First-principles data

We ran mBEEF on ordered Cd0.4Hg0.6Se0.4Te0.6 (Cm, No. 8) and found that its mean atomic volume is 32.8 Å³/atom.
When MnV2ZrO6 (R3, No. 146) is calculated with HSE06 (remark: doubtful), the calculated largest energy gap near the Fermi level is 2.158 eV.
When neutral Ni on the Al site (next to 3 Ni) in NiAgAl3 (R3m, No. 160) (35-atom simulation cell) is calculated with HSE06, the DOS within ~0.4 eV of EF is 0.367 states/eV per atom.
When Mn2Fe2CoPd2Ni (Fmmm, No. 69) is calculated with HISS, the magnetic moment per atom is 2.25 μB/atom.
We ran PET-OMAD-S (machine-learned potential) on neutral W on the Ta site in TaNb2WC3 (R3m, No. 160) (28-atom simulation cell, with respect to the elemental phases) and found that its formation energy E_f is 0.74 eV.
When Hg substituting for In (site 1 of 4) in In4Al3PAs6 (R3m) (1 in 12) is calculated with HSE06, the calculated HOMO-LUMO energy gap ΔEHL is 0.000 eV.
When Ga5N3As2 (C2, No. 5) is calculated with PET-OMat-S+D3(BJ) (machine-learned potential), the mean atomic volume is 15.3 Å³/atom.
We ran PBEsol on neutral interstitial Nb in Ba3YNb2O9 (P-3m1, No. 164) (30-atom simulation cell) and found that its maximum change in position of a host atom is 0.503 Å.
We ran PBEsol on the ScRu2P2 (100) surface (I4/mmm, No. 139) (t_film = 7.9 Å) and found that its surface energy γ is 2.17 J/m^2.
We ran LDA on Mg4LaCePtCu (Amm2) and found that its DOS within ~0.4 eV of EF is 1.607 states/eV per atom, its spin polarization P close to the Fermi level is 35.60 %, its highest spin magnetic moment among all atomic sites is 0.566 μB and its formation energy referenced to the Amm2 phases of Mg4La2PtCu and Mg4Ce2PtCu is -3.715 meV per atom.
When a neutral Pt vacancy (site 1 of 4) in YPt9Ga2 (P4/mmm, No. 123) (24-atom simulation cell, with respect to the elemental phases) is calculated with PET-OMAD-S (machine-learned potential), the formation energy E_f is 1.51 eV.
We ran PBEsol on a neutral La interstitial in SrLaCoH6 (F-43m) (36-atom cell) and found that its maximum change in position of a host atom is 0.116 Å.